formula	space group	system	functional	remark	result
Ba2NbWN5	Cmc21	-	DFT (r2SCAN)	-	W a-axis RMS displacement at 298 K 0.058 Å; square root of the b-axis mean-square displacement of W at 298 K 0.071 Å; rms displacement of W along c at 298 K 0.071 Å; N a-axis RMS displacement at 298 K 0.087 Å; square root of the b-axis mean-square displacement of N at 298 K 0.093 Å; rms displacement of N along c at 298 K 0.091 Å
Pbca ZnSb(100) on P21/c Bi2O3(10-1)	-	-	r²SCAN+rVV10 with HSE06 band edges	this method missed its lab check	CBO (ZnSb − Bi2O3) -0.57 eV
Hf5Fe4In	P4/mmm	-	r²SCAN with spin–orbit coupling	-	In orbital moment for magnetization along the b axis -0.006 μB
GeAsTe3	P-31m	-	r²SCAN with spin–orbit coupling	The undoped crystal's own electrons and holes change the coefficient by 10 μV/K or more up to 10¹⁹ per cm³ at 600 K and up to 10²⁰ at 900 K, and the second set's often at heavier doping and lower temperature too. Those values, of which some even have their sign reversed, hang on the gap, and on giving electrons and holes the same relaxation time. r2SCAN usually makes a gap too narrow. HSE06 gives these bands a gap of 0.53 eV	Seebeck coefficient S_c of the undoped material at 300 K -111 uV/K
TaV4Ga3	Immm	-	r²SCAN with spin–orbit coupling	-	Ta orbital moment for magnetization along [4 0 −1] 0.006 μB; Ta orbital moment for magnetization along the b axis -0.001 μB
LaAuIn3	I4mm	197Au Mössbauer parameters	DFT (r2SCAN)	-	QS(Au) -0.50 mm/s; electric field gradient V_zz at Au -4.71 ×10²¹ V/m²; asymmetry parameter of the electric field gradient at Au 0.00
CuHg2BSe4	I-4	holes	HSE06 with spin–orbit coupling	-	maximum S²σ/τ at 300 K 10 ×10¹⁰ W/(m K² s); maximum S²σ/τ at 600 K 35 ×10¹⁰ W/(m K² s); maximum S²σ/τ at 900 K 58 ×10¹⁰ W/(m K² s)
YCuOS	P4/nmm	-	r²SCAN with spin–orbit coupling	-	intrinsic electrical conductivity divided by the relaxation time at 900 K 4.4e-05 ×10¹⁸ per Ω m s
HgN2Br2	C2/m	-	r²SCAN+rVV10	-	electric field gradient V_zz at Hg -46.6 ×10²¹ V/m²; asymmetry parameter of the electric field gradient at Hg 0.09; absolute value of eQV_zz/h at the mercury nucleus 436 MHz; Hg NQR frequency ν_NQR (highest line) 218 MHz
Ca3AuGa3Ge2	P-62m	-	DFT (r2SCAN)	-	electric field gradient V_zz at Au -2.50 ×10²¹ V/m²; asymmetry parameter of the electric field gradient at Au 0.00
sodium germanate	Cmc21	-	DFT (r2SCAN)	-	upper bound on the ideal switching field 34.6 MV/cm
Mn3TeS8	R-3m	-	r²SCAN with spin–orbit coupling	-	orbital moment per Mn atom for M ∥ [0.01 −0.01 1] 0.004 μB; Mn orbital moment for magnetization along [110] 0.003 μB
Ru5AuGa6	Immm	197Au Mössbauer parameters	DFT (r2SCAN)	-	QS(Au) -1.11 mm/s; electric field gradient V_zz at Au -9.47 ×10²¹ V/m²; asymmetry parameter of the electric field gradient at Au 0.81
PtAlIrO6	P-31c	-	DFT (r2SCAN)	-	absolute value of eQV_zz/h at the iridium nucleus 333 MHz; Ir NQR frequency ν_NQR (highest line) 167 MHz
Sr2LaIr	Amm2	-	r²SCAN+rVV10	-	absolute value of eQV_zz/h at the iridium nucleus 255 MHz; Ir NQR frequency ν_NQR (highest line) 130 MHz
Li2VO2(PO4)	Pna21	-	DFT (r2SCAN)	-	Li a-axis RMS displacement at 298 K 0.131 Å; square root of the b-axis mean-square displacement of Li at 298 K 0.127 Å; rms displacement of Li along c at 298 K 0.121 Å; V a-axis RMS displacement at 298 K 0.074 Å; square root of the b-axis mean-square displacement of V at 298 K 0.079 Å; rms displacement of V along c at 298 K 0.070 Å
Nb6PdAu	Pm-3	-	DFT (r2SCAN)	-	b* 0.00
MnTa3S6	P6322	-	r²SCAN with spin–orbit coupling	-	magneto-crystalline anisotropy energy density K_MCA -0.39 MJ/m³; MAE -0.45 meV per magnetic atom
Ag2HgGeTe4	I-4	-	GW (G0W0 from HSE06)	-	calculated electronic band gap 0.8 eV
CuAuSe2	C2/m	-	r²SCAN+rVV10	-	electric field gradient V_zz at Au -41.3 ×10²¹ V/m²; asymmetry parameter of the electric field gradient at Au 0.03
CaZn2Sb2	P-3m1	interstitial H	DD-RSH-CAM	further charges may be stable	trap level E_t − E_v (+1/-1) 0.10 eV; trap depth E_c − E_t (+1/-1) 0.48 eV
Ba4Ga2O7	P21/c	F on O's site, site 4e at 0.01 0.66 0.18	r²SCAN with HSE06 band edges	-	number of unpaired electrons in the +1 charge state 0.00; number of unpaired electrons in the 0 charge state 1; number of unpaired electrons in the -1 charge state 0.00
ternary skutterudite Ge3Ir2S3	-	Cl on the S site, 18f site at (0.03, 0.19, 0.83)	hybrid DFT (HSE06)	-	trap level E_t − E_v (+1/0) 1.12 eV; trap depth E_c − E_t (+1/0) 0.47 eV; trap level E_t − E_v (0/-1) 1.18 eV; trap depth E_c − E_t (0/-1) 0.41 eV
Mg3Pd3Zn2	Immm	-	DFT (r2SCAN)	-	width of the photon-energy range with hyperbolic dispersion 0.00 eV